[HISS] Pb2SnSe2Te [#164], +3% biaxial strain in the (10-10) plane: theoretical smallest direct gap = 0.697 eV, energy relative to the unstrained cell = 14.00 meV/atom, mean in-plane stress, positive in tension = 2.417 GPa